First-principles data

transition-state theory on rev-vdW-DF2//r²SCAN+rVV10 (no better than guessing on published processes) run on bare Mo(110) surface relative to amorphous SiO2 with 4.1 OH nm⁻², initial uptake of bis(tert-butylimido)bis(dimethylamido)molybdenum after the inhibitor butanal (100 Pa; a full layer wherever it stays), precursor at 10 Pa (remark: this method missed its lab check on sticking probabilities; first steps on ideal surfaces, not a film's selectivity; one patch of a glass that a learned potential made; the slab has a lower form; this approach missed its lab check on selectivity; uptake on Mo(110) may be too low; uptake on SiO2 may be too high) finished: lg of the substrate-to-substrate uptake rate ratio, Mo(110) divided by SiO2, T = 150 °C = -67.2, lg of the substrate-to-substrate uptake rate ratio, Mo(110) divided by SiO2, T = 250 °C = -56.5, lg of the substrate-to-substrate uptake rate ratio, Mo(110) divided by SiO2, T = 350 °C = -49.3